DFT results

Crystal, System, Theory, Remark, Energy change on passivation with the atomic chemical potential set by H2 molecules and the Fermi level at the center of the 4H-SiC bandgap (negative if energy is released) [eV]
C on Si's site with added H near the interface of nitrided SiO2 on the polar faces of 4H-SiC, "nitrided SiO2/4H-SiC interface 1 (Si face, (0001)), 5.8 Å into the 4H-SiC", r2SCAN, one site in one model; not checked against measurements, 0.15